Compound  Space group  Case  Theory  Remark  BEEF-vdW formation energy [eV/atom]  BEEF-vdW ensemble standard deviation of the formation energy [eV/atom]  Spread in the energy relative to the mixture of competing phases [meV/atom]  Fraction of ensemble samples in which its formation from the competing phases is energetically favourable [%]
cubic Bi2PdMn2  No. 216  compare: mixture  BEEF-vdW  -  0.048  0.201  53  0.00
monoclinic Ga2MnSrO6  No. 15  compare: mixture  BEEF-vdW  -  -2.088  0.222  20  43
ZrGe3  Cmcm  compare: mixture  BEEF-vdW  -  -0.323  0.161  41  1
tetragonal KRb2I2  No. 129  compare: mixture  BEEF-vdW  relaxed again to a volume 9% larger than its try's  -1.234  0.083  6  0.00
monoclinic Ba3O4  No. 12  compare: mixture  BEEF-vdW  -  -2.337  0.288  3  17
monoclinic Ta3TiN6  No. 5  compare: mixture  BEEF-vdW  -  -1.058  0.220  15  0.00
orthorhombic NbTi3Ge2  No. 25  compare: mixture  BEEF-vdW  -  -0.570  0.105  16  47
Ca3Y2Sb4  Pc  compare: mixture  BEEF-vdW  -  -1.079  0.178  18  27
Fe2PdAg  P4/nmm  compare: mixture  BEEF-vdW  -  -0.053  0.034  13  44
BeGeW2Te6  P-1  compare: mixture  BEEF-vdW  -  -0.093  0.096  7  0.00